Computed values

DD-r2SCANH gives Sc3BrCl2I6 in Cm a calculated band gap of 4.70 eV.
hybrid DFT (HSE06) gives NiCuAg3 in Cm (at 16 GPa) a calculated band gap of 0.00 eV.
hybrid DFT (HSE06) gives the lithium iodide LiI2 in P-1 a calculated band gap of 2.21 eV.
hybrid DFT (HSE06) predicts that Ba2ZrGeO6 in Fm-3m (constrained to the Ba2ZrSnO6 lattice) has a calculated band gap of 4.60 eV.
TASK predicts that the niobium molybdenum oxide Nb2MoO8 in Cmm2 has a calculated band gap of 1.98 eV.
HSE06+D3(BJ) predicts that NbS2IBr in P-1 has a calculated band gap of 2.21 eV.
DFT-PBEsol gives Al2NP in Pmc21 a calculated band gap of 0.47 eV.
DFT-PBEsol gives RbO4Cl in I-42m (constrained to the KO4Cl lattice) a calculated band gap of 5.95 eV.